Q: What does DFT-r2SCAN give for MgCa$_{8}$Sr$_{2}$ in P4/mmm, #123?
A: The ω$_{p}$ is 2.99 eV, the v$_{F}$,rms is 3.57 ×10⁵ m/s, the resistivity–mean free path product (ρλ) is 21.5 ×10⁻¹⁶ Ω m², the smallest intraband plasma frequency is 2.76 eV, the largest principal plasma frequency is 3.10 eV and the ρλ product along the best axis is 20.2 ×10⁻¹⁶ Ω m².

Q: What does DFT-r2SCAN give for Ni$_{2}$CaSb$_{2}$ in C2/m, #12?
A: The ω$_{p}$ is 4.51 eV, the v$_{F}$,rms is 5.84 ×10⁵ m/s, the resistivity–mean free path product (ρλ) is 14.6 ×10⁻¹⁶ Ω m², the smallest intraband plasma frequency is 4.23 eV, the largest principal plasma frequency is 4.95 eV and the ρλ product along the best axis is 13.4 ×10⁻¹⁶ Ω m².

Task: estimate the DFT-r2SCAN result for Ga$_{9}$Zn$_{2}$Ba$_{3}$ in Immm, #71.
Answer: ω$_{p}$ 3.75 eV, v$_{F}$,rms 5.88 ×10⁵ m/s, resistivity–mean free path product (ρλ) 22.2 ×10⁻¹⁶ Ω m², smallest intraband plasma frequency 3.08 eV, largest principal plasma frequency 4.43 eV and ρλ product along the best axis 17.7 ×10⁻¹⁶ Ω m²

Q: What does DFT-r2SCAN give for Fe$_{2}$CaSi$_{2}$B in P4/mmm, #123?
A: The ω$_{p}$ is 2.88 eV, the v$_{F}$,rms is 3.70 ×10⁵ m/s, the resistivity–mean free path product (ρλ) is 24.0 ×10⁻¹⁶ Ω m², the smallest intraband plasma frequency is 1.49 eV, the largest principal plasma frequency is 3.37 eV and the ρλ product along the best axis is 17.8 ×10⁻¹⁶ Ω m².

Q: What does DFT-r2SCAN give for In$_{5}$Pd$_{11}$ in P2/m, #10?
A: The ω$_{p}$ is 3.85 eV, the v$_{F}$,rms is 6.47 ×10⁵ m/s, the resistivity–mean free path product (ρλ) is 22.5 ×10⁻¹⁶ Ω m², the smallest intraband plasma frequency is 3.60 eV, the largest principal plasma frequency is 4.26 eV and the ρλ product along the best axis is 20.0 ×10⁻¹⁶ Ω m².

Q: What does DFT-r2SCAN give for AlVHf in Amm2, #38?
A: The ω$_{p}$ is 1.23 eV, the v$_{F}$,rms is 1.19 ×10⁵ m/s, the resistivity–mean free path product (ρλ) is 41.7 ×10⁻¹⁶ Ω m², the smallest intraband plasma frequency is 1.05 eV, the largest principal plasma frequency is 1.53 eV and the ρλ product along the best axis is 28.1 ×10⁻¹⁶ Ω m².

Q: What does r2SCAN+rVV10 give for hexagonal Y$_6$MnAs$_2$ in P-62m?
A: The ω$_{p}$ is 1.72 eV, the v$_{F}$,rms is 3.07 ×10⁵ m/s, the resistivity–mean free path product (ρλ) is 52.3 ×10⁻¹⁶ Ω m², the smallest intraband plasma frequency is 1.36 eV, the largest principal plasma frequency is 2.28 eV and the ρλ product along the best axis is 29.7 ×10⁻¹⁶ Ω m².

Q: What does DFT-r2SCAN give for YCoNiB2 in I-4m2?
A: The ω$_{p}$ is 4.51 eV, the v$_{F}$,rms is 4.60 ×10⁵ m/s, the resistivity–mean free path product (ρλ) is 12.5 ×10⁻¹⁶ Ω m², the smallest intraband plasma frequency is 4.19 eV, the largest principal plasma frequency is 5.09 eV and the ρλ product along the best axis is 11.0 ×10⁻¹⁶ Ω m².

Q: What does r2SCAN+U give for Ag2NiPO4 in Pmn21?
A: The ω$_{p}$ is 2.65 eV, the v$_{F}$,rms is 6.15 ×10⁵ m/s, the resistivity–mean free path product (ρλ) is 43.3 ×10⁻¹⁶ Ω m², the smallest intraband plasma frequency is 0.60 eV, the largest principal plasma frequency is 3.36 eV and the ρλ product along the best axis is 27.3 ×10⁻¹⁶ Ω m².

Task: estimate the DFT-r2SCAN result for MnW$_{2}$VB$_{4}$ in Pmm2, #25.
Answer: ω$_{p}$ 4.25 eV, v$_{F}$,rms 4.49 ×10⁵ m/s, resistivity–mean free path product (ρλ) 13.3 ×10⁻¹⁶ Ω m², smallest intraband plasma frequency 3.80 eV, largest principal plasma frequency 4.60 eV and ρλ product along the best axis 10.9 ×10⁻¹⁶ Ω m²

Task: estimate the DFT-r2SCAN result for ZnCu in C2/m, #12.
Answer: ω$_{p}$ 8.91 eV, v$_{F}$,rms 12.4 ×10⁵ m/s, resistivity–mean free path product (ρλ) 7.95 ×10⁻¹⁶ Ω m², smallest intraband plasma frequency 8.78 eV, largest principal plasma frequency 9.00 eV and ρλ product along the best axis 7.69 ×10⁻¹⁶ Ω m²

Q: What does DFT-r2SCAN give for Y6AgGe2 in P-62m?
A: The ω$_{p}$ is 1.91 eV, the v$_{F}$,rms is 2.79 ×10⁵ m/s, the resistivity–mean free path product (ρλ) is 42.2 ×10⁻¹⁶ Ω m², the smallest intraband plasma frequency is 1.13 eV, the largest principal plasma frequency is 2.90 eV and the ρλ product along the best axis is 20.5 ×10⁻¹⁶ Ω m².

Q: What does DFT-r2SCAN give for Ga$_{2}$Li$_{2}$KGe$_{2}$ in R-3m, #166?
A: The ω$_{p}$ is 2.39 eV, the v$_{F}$,rms is 4.94 ×10⁵ m/s, the resistivity–mean free path product (ρλ) is 46.2 ×10⁻¹⁶ Ω m², the smallest intraband plasma frequency is 1.53 eV, the largest principal plasma frequency is 2.72 eV and the ρλ product along the best axis is 38.2 ×10⁻¹⁶ Ω m².

Q: What does DFT-r2SCAN give for Au$_{4}$AgPd$_{7}$ in P-1, #2?
A: The ω$_{p}$ is 4.00 eV, the v$_{F}$,rms is 3.31 ×10⁵ m/s, the resistivity–mean free path product (ρλ) is 13.5 ×10⁻¹⁶ Ω m², the smallest intraband plasma frequency is 3.47 eV, the largest principal plasma frequency is 4.53 eV and the ρλ product along the best axis is 11.6 ×10⁻¹⁶ Ω m².

Task: estimate the DFT-r2SCAN result for Sn$_{3}$PdLa$_{2}$ in Pmm2, #25.
Answer: ω$_{p}$ 2.44 eV, v$_{F}$,rms 4.46 ×10⁵ m/s, resistivity–mean free path product (ρλ) 39.0 ×10⁻¹⁶ Ω m², smallest intraband plasma frequency 2.15 eV, largest principal plasma frequency 2.66 eV and ρλ product along the best axis 33.9 ×10⁻¹⁶ Ω m²

Task: estimate the DFT-r2SCAN result for FeLaGe$_{2}$ in P-1, #2.
Answer: ω$_{p}$ 1.97 eV, v$_{F}$,rms 2.77 ×10⁵ m/s, resistivity–mean free path product (ρλ) 38.4 ×10⁻¹⁶ Ω m², smallest intraband plasma frequency 1.54 eV, largest principal plasma frequency 2.20 eV and ρλ product along the best axis 30.5 ×10⁻¹⁶ Ω m²

Task: estimate the DFT-r2SCAN result for Pt$_{6}$MnGe in P4/mmm, #123.
Answer: ω$_{p}$ 3.72 eV, v$_{F}$,rms 3.44 ×10⁵ m/s, resistivity–mean free path product (ρλ) 13.1 ×10⁻¹⁶ Ω m², smallest intraband plasma frequency 3.21 eV, largest principal plasma frequency 3.95 eV and ρλ product along the best axis 11.8 ×10⁻¹⁶ Ω m²

Q: What does DFT-r2SCAN give for Cu$_{10}$Sb$_{3}$ in P6$_{3}$/m, #176?
A: The ω$_{p}$ is 3.52 eV, the v$_{F}$,rms is 5.54 ×10⁵ m/s, the resistivity–mean free path product (ρλ) is 24.3 ×10⁻¹⁶ Ω m², the smallest intraband plasma frequency is 2.90 eV, the largest principal plasma frequency is 4.51 eV and the ρλ product along the best axis is 15.8 ×10⁻¹⁶ Ω m².

Task: estimate the DFT-r2SCAN result for AuPd$_{5}$Fe$_{6}$ in Immm, #71.
Answer: ω$_{p}$ 6.20 eV, v$_{F}$,rms 5.87 ×10⁵ m/s, resistivity–mean free path product (ρλ) 9.54 ×10⁻¹⁶ Ω m², smallest intraband plasma frequency 6.09 eV, largest principal plasma frequency 6.32 eV and ρλ product along the best axis 8.89 ×10⁻¹⁶ Ω m²

Q: What does DFT-r2SCAN give for Pd4PtCu3 in Pmma?
A: The ω$_{p}$ is 3.44 eV, the v$_{F}$,rms is 3.10 ×10⁵ m/s, the resistivity–mean free path product (ρλ) is 14.9 ×10⁻¹⁶ Ω m², the smallest intraband plasma frequency is 2.55 eV, the largest principal plasma frequency is 4.29 eV and the ρλ product along the best axis is 10.6 ×10⁻¹⁶ Ω m².

Task: estimate the r2SCAN+rVV10 result for BiSnPd$_{2}$Ba in P2$_{1}$/m, #11.
Answer: ω$_{p}$ 3.83 eV, v$_{F}$,rms 5.87 ×10⁵ m/s, resistivity–mean free path product (ρλ) 21.3 ×10⁻¹⁶ Ω m², smallest intraband plasma frequency 2.50 eV, largest principal plasma frequency 4.48 eV and ρλ product along the best axis 15.7 ×10⁻¹⁶ Ω m²

Task: estimate the DFT-r2SCAN result for Zn$_{2}$Pt$_{3}$Mo in P4/mmm, #123.
Answer: ω$_{p}$ 6.04 eV, v$_{F}$,rms 6.70 ×10⁵ m/s, resistivity–mean free path product (ρλ) 10.1 ×10⁻¹⁶ Ω m², smallest intraband plasma frequency 5.78 eV, largest principal plasma frequency 6.17 eV and ρλ product along the best axis 9.73 ×10⁻¹⁶ Ω m²

Task: estimate the DFT-r2SCAN result for ZnPd$_{6}$Mg$_{5}$ in Immm, #71.
Answer: ω$_{p}$ 6.85 eV, v$_{F}$,rms 8.44 ×10⁵ m/s, resistivity–mean free path product (ρλ) 9.27 ×10⁻¹⁶ Ω m², smallest intraband plasma frequency 6.23 eV, largest principal plasma frequency 7.31 eV and ρλ product along the best axis 8.52 ×10⁻¹⁶ Ω m²

Q: What does DFT-r2SCAN give for La2CoZnN in P4/mmm?
A: The ω$_{p}$ is 3.98 eV, the v$_{F}$,rms is 5.05 ×10⁵ m/s, the resistivity–mean free path product (ρλ) is 16.7 ×10⁻¹⁶ Ω m², the smallest intraband plasma frequency is 3.78 eV, the largest principal plasma frequency is 4.37 eV and the ρλ product along the best axis is 13.0 ×10⁻¹⁶ Ω m².